SrRu₂GeSi (space group Fdd2, #43) by DFT (PBE) => energy of formation -0.57 eV/atom
fcc iron monohydride by r2SCAN meta-GGA => energy of formation 0.06 eV/atom
La₂AsTe (space group P6₃/mmc, #194) by r2SCAN meta-GGA => energy of formation -1.88 eV/atom
K₂RuH₆ (space group Fm-3m, #225) by r2SCAN meta-GGA => energy of formation -0.03 eV/atom